r2SCAN+U gives Mn2 O7 Ta2 in C2/m a B/G of 3.34, a speed of sound (longitudinal) of 4.88 km s⁻¹, a shear sound velocity of 2.26 km s⁻¹, a mean sound velocity vm of 2.54 km s⁻¹, a TD of 312 K and a minimum phonon thermal conductivity of 0.89 W/mK. r2SCAN+U predicts that LaInMo2O8 in P-3m1 has a n(In 5p) per atom summed over filled states of 0.4, a mean energy of the filled indium 5p states measured from the valence band edge of -3.21 eV, a n(Mo 4d) per atom summed over filled states of 3.4, a mean energy of the filled molybdenum 4d states measured from the valence band edge of -4.26 eV, a n(O 2p) per atom summed over filled states of 4.7 and a mean energy of the filled oxygen 2p states measured from the valence band edge of -2.61 eV. r2SCAN predicts that Au3 Cu1 Sr4 in Pmm2 has a DOS at EF of 0.59 per eV per atom. r2SCAN gives Mn1 Nb1 Se4 V1 in Cm a formation energy from the elements of -1.0 eV atom⁻¹. r2SCAN gives Ba1 In4 Sn2 in P4_2/mnm an avg. Bader charge (Ba) of 1.29 e, an avg. Bader charge (In) of -0.01 e and an avg. Bader charge (Sn) of -0.63 e. r2SCAN+U shifted to the HSE06 gap gives Ca1 Cr1 Li2 O4 in I-42m a direct-transition absorption onset at α = 1 × 10⁴ cm⁻¹ of 4.16 eV, a theoretical blueshift of the absorption onset from the bandgap of 0.04 eV, a direct-transition absorption onset at α = 10 × 10⁴ cm⁻¹ of 4.24 eV, a coefficient of direct absorption for 589 nm light of 0.00 per μm and a η_max of an ideal 0.5 μm thick solar cell (direct transitions only) of 0.0 %. r2SCAN gives MnFeIrGa in F-43m (remark: metallic, and in good metals electrons carry most of the heat) a B/G of 2.42, a speed of sound (longitudinal) of 4.70 km s⁻¹, a shear sound velocity of 2.43 km s⁻¹, a mean sound velocity vm of 2.72 km s⁻¹, a TD of 341 K and a minimum phonon thermal conductivity of 0.95 W/mK. r2SCAN gives Nb2 Ru3 Zr1 in Cmmm an average QTAIM atomic volume of Zr of 12.4 Å³, an average QTAIM atomic volume of Nb of 13.7 Å³ and an average QTAIM atomic volume of Ru of 19.2 Å³. r2SCAN+U+rVV10 gives Cr1 F6 Sn2 in P-1 a hole effective mass at 2° from [110] of 2.6 mₑ, a hole effective mass at 12° from the normal to the ab plane of 22 mₑ and a hole effective mass at 16° from [1−10] of 30 mₑ. r2SCAN gives Mg2Pd4Pt3 in C2/m a density of states at the Fermi energy including spin-orbit interaction of 0.81 per eV per atom. r2SCAN+rVV10 gives Cl6 Np1 Tl1 in P-31c a Js of 0.094 T. r2SCAN gives CaMgAg4Zn2 in R-3m a real part of the dielectric constant at a wavelength of 633 nm of -19 and an imaginary part of the relative permittivity at 633 nm of 6.1.